| Crystal | Space group | Case | Functional | Remark | Result |
|---|---|---|---|---|---|
| Hf6TiN7 | R-3m | O substituting for N (site 2 of 4), 4.76% O | r²SCAN-L | - | density of states within about 0.4 eV of the Fermi level 0.333 states/eV per atom |
| Cd8S7Se | Pmm2 | - | HSE | - | calculated widest gap near the Fermi level 1.930 eV; calculated gap between filled and empty levels 1.930 eV |
| Cu3Pd5 | Cmmm, #65 | point defect Vac(Pd)[0] (site 2 of 3), 32-site supercell | HISS | - | density of states within about 0.4 eV of the Fermi level 0.459 states/eV per atom |
| FeRh2Se4 | P-1, #2 | point defect Cr(Fe), 1 of 4 replaced | GGA-PBEsol | - | density of states within about 0.4 eV of the Fermi level 0.608 states/eV per atom; spin polarisation near the Fermi level 7.92 %; net spin moment of the cell 0.906 μB; largest spin moment on one atom 2.400 μB |
| ordered In0.75Ga0.25Te0.125Se0.875 | - | point defect Si(In) (site 3 of 6) in a sheet, 1 of 12 replaced | GGA-PBEsol | doubtful | work function 3.9 eV |
| YAuAgIn | Imm2 | - | r²SCAN | - | bulk modulus 94 GPa |
| Ag2CdS3SeSi(0 1 0) surface | Cm, #8 | 3.9-Å-thick slab | MACE-MPA-0+D3(BJ) (machine-learned potential) | - | surface energy 0.6 J/m² |
| half-Heusler RuSbV | F-43m, #216 | point defect Mn(Ru), 1 of 8 replaced | SCAN+rVV10 | doubtful | net spin moment of the cell 1 μB; largest spin moment on one atom 2.115 μB |
| BaH6IrNa | F-43m, #216 | point defect Ti(Ir), 1 of 4 replaced | AM05 | - | net spin moment of the cell 1 μB; largest spin moment on one atom 0.502 μB |
| InPd | C2/m, #12 | point defect Pd(In)[0] (next to 5 In and 6 Pd), 30-site supercell | r²SCAN | - | mean outward shift of the defect site's first shell of neighbours -0.037 Å; largest shift of a host atom 0.183 Å |
| SiTeV | P4/nmm, #129 | point defect Se(Te), 1 of 8 replaced | LDA | - | density of states within about 0.4 eV of the Fermi level 0.623 states/eV per atom |
| AsC2Cr4Ge | P-6m2, #187 | - | OFR2 | - | density of states within about 0.2 eV of the Fermi level 0.806 states/eV per atom; spin polarisation near the Fermi level 10.49 %; largest spin moment on one atom 1.236 μB |